[DFT-r2SCAN] orthorhombic Pb4MgSe3S2 (Immm, #71) (remark: doubtful: the cell and its end members may not have kept one structure): ΔH_mix relative to MgPb4S5 (Immm) and MgPb4Se5 (Immm) = 10.85 meV per atom